DFT results

crystal & space group & functional & result \\
\hline
AlHf$_2$ (111) surface & I4/mcm & r2SCAN & vacuum work function 4.0 eV \\
AlO$_2$Pt (01$\bar{1}$2) surface & R$\bar{3}$m & r2SCAN & vacuum work function 4.8 eV \\
O$_6$Pb$_3$U & Pnma & r2SCAN & magnetization M 0.0 Bohr magnetons per atom \\
Dion–Jacobson layered perovskite Ca$_2$O$_{10}$RbTa$_3$ & - & r2SCAN & shear elastic modulus 36 GPa; elastic modulus (E) 96 GPa \\